DFT (LDA) predicts that strontium trisulfide (space group Aea2, No. 41) (+1.2% (001) biaxial strain) has a direction-averaged hole mass m$_h$ (harmonic mean) of 0.595 m_0, an E(ε) − E(0) of 1.649 meV per atom and a ⟨σ$_∥$⟩ (tension positive) of 0.949 GPa.

DFT-PBEsol gives Fe1 Rh2 Ti3 (space group P4/mmm, No. 123) (remark: doubtful: two programs disagree under PBEsol) an index of refraction at 589 nm of 3.781 and an extinction coefficient k at 193 nm of 2.517.

DFT-PBEsol gives V2CrMo (space group P4/mmm) a lowest zone-center optical phonon frequency (negative if imaginary) of 224.8 cm^-1.

DFT-PBEsol predicts that Cu1 Ni2 Se4 (space group C2/m, No. 12) has an E$_{form}$ of -0.25 eV atom⁻¹.

PET-OMat-S (machine-learned potential) gives Pt2B (space group Pnnm) (at 4 GPa) a mean atomic volume of 13.1 Å^3/atom.

hybrid DFT (HSE06) predicts that calcium tetraborate (space group Cmcm, No. 63) has a computed bandgap energy of 8.61 eV.

hybrid DFT (HSE06) predicts that Cd3Zn2STe4 (space group R3m) has a computed bandgap energy of 0.99 eV.

SOGGA11 gives molybdenum(IV) selenide (space group P$\bar{6}$m2, No. 187) (at a pressure of 4 GPa) a direction-averaged hole mass m$_h$ (harmonic mean) of 1.021 m_0. In the lab, MoSe2 (phase not stated) shows a hole mass of 0.67 m_e (monolayer, spin-resolved, lighter of two spin-split valence bands).

AM05 predicts that S2 Sc1 Sr1 (space group Imma, No. 74) (C2/m-ordered) (remark: doubtful: it includes the strain energy of another functional's geometry) has a ΔE relative to the R$\bar{3}$m configuration of 75.95 meV per atom.

DFT-PBEsol gives Cd1 Hg3 Te7 Zn3 (space group R3m, No. 160) (+2.4% (0001) biaxial strain) an E(ε) − E(0) of 8.470 meV per atom and a ⟨σ$_∥$⟩ (tension positive) of 1.792 GPa.

MACE-MPA-0 (machine-learned potential) gives Sr3HfTiMnO9 (space group P3m1) a mean atomic volume of 12.6 Å^3/atom.

hybrid DFT (HSE06) gives Ba2 O6 Pr1 Ru1 (space group P4/mmm, No. 123) (+1.5% uniaxial deformation along [100]) (remark: doubtful) a net spin moment of 0.30 μB/atom.

hybrid DFT (HSE06) predicts that Al3 As3 Bi2 In2 (space group Imm2, No. 44) (keeping the In$_2$Al$_3$As$_3$Sb$_2$ lattice) has a computed bandgap energy of 0.43 eV.

DFT (LDA) predicts that Hf2 N3 Sc1 (space group P$\bar{3}$m1, No. 164) (remark: doubtful: it includes the strain energy of another functional's geometry) has an E$_{form}$ of -2.51 eV atom⁻¹.

DFT-PBEsol gives Al4BN4Sb (space group R3m) (at 1 GPa) a N(E) within ~0.2 eV of E$_F$ of 0.115 states/eV per atom.

DFT-PBEsol gives GaBiS4 (space group Cmmm) a N(E) within ~0.2 eV of E$_F$ of 0.635 states/eV per atom.

DFT (LDA) predicts that Co1 In5 Y1 (space group P4/mmm, No. 123) (+2.4% uniaxial deformation along [001]) has a N(E) within ~0.2 eV of E$_F$ of 0.356 states/eV per atom, an E(ε) − E(0) of 4.184 meV per atom and a σ (uniaxial, tension positive) of 2.660 GPa.

sX-LDA predicts that Al1 Au2 (space group P6$_3$/mmc, No. 194) has a N(E) within ~0.2 eV of E$_F$ of 0.198 states/eV per atom.

DFT (r2SCAN) predicts that Ni3 P2 (space group P4/mbm, No. 127) (at a pressure of 6 GPa) has an a-axis length of 5.621 Å, a unit-cell edge length c of 3.606 Å, a D$_{calc}$ of 6.940 g/cc, an average nearest-neighbor distance of 2.134 Å and an avg. 1NN shell distance (P site) of 2.077 Å.

HSE06+D3(BJ) gives Hf4 S9 Te1 Zr1 (space group P3m1, No. 156) a N(E) within ~0.4 eV of E$_F$ of 0.150 states/eV per atom.

BEEF-vdW gives Zr2Ru3PtSi2Ge (space group Amm2) an E$_{form}$ of -0.69 eV atom⁻¹.

MACE-MPA-0 (machine-learned potential) gives Cu4 P3 S4 (space group P$\bar{1}$, No. 2) (-1.6% (001) biaxial strain) a mean atomic volume of 18.7 Å^3/atom.

DFT (r2SCAN) gives Al1 Cu1 Ni1 (space group Imma, No. 74) (at a pressure of 4.5 GPa) a maximum first-shell Ni–neighbour separation r$_{max}$ of 2.393 Å and a relative volume change of -2.526 %.

SevenNet-l3i5 (machine-learned potential) predicts that Ga4 Pd3 Pt1 (space group R3, No. 146) (remark: without LO-TO splitting) has a highest Γ-point phonon frequency of 218 cm^-1.

DFT-PBE gives ScMnCo (space group Amm2) an a-axis length of 8.248 Å, a b-axis lattice constant of 4.880 Å and a unit-cell edge length c of 8.262 Å.

DFT-PBEsol gives Bi2 Ni1 O6 (space group P4$_2$/mnm, No. 136) (ISPIN = 1) a mean atomic volume of 12.7 Å^3/atom.

DFT (r2SCAN) predicts that Cu1 Ga2 Hf2 Ni3 (space group P3m1, No. 156) (-1.5% uniaxial deformation along [0001]) has a N(E) within ~0.2 eV of E$_F$ of 0.369 states/eV per atom, an E(ε) − E(0) of 2.545 meV per atom and a σ (uniaxial, tension positive) of -3.768 GPa.

DFT (r2SCAN) predicts that Ag8 Cu1 Sn3 (space group P3m1, No. 156) (at a pressure of 2 GPa) (remark: doubtful) has a N(E) within ~0.4 eV of E$_F$ of 0.336 states/eV per atom.

PBE0@PBE predicts that Ca1 Hf2 O6 Sr1 (space group P4/mmm, No. 123) has a computed minimum direct energy gap of 6.611 eV.

DFT (r2SCAN) predicts that Cu2 O3 Sr1 (space group Cmmm, No. 65) has a mean atomic volume of 13.3 Å^3/atom.

PBEsol+DMFT gives Co1 Gd1 Pb5 (space group P4/mmm, No. 123) (-1% (001) biaxial strain) a max. long-lived d moment (PM state) of 0.413 Bohr magnetons, a maximum short-time (τ = 0) d-shell moment of 1.470 Bohr magnetons and a QP mass enhancement of 1.376.

PBEsol+DMFT predicts that Cd1 Cu2 Mg1 O4 (space group Cmmm, No. 65) has a max. long-lived d moment (PM state) of 0.930 Bohr magnetons and a maximum short-time (τ = 0) d-shell moment of 0.967 Bohr magnetons.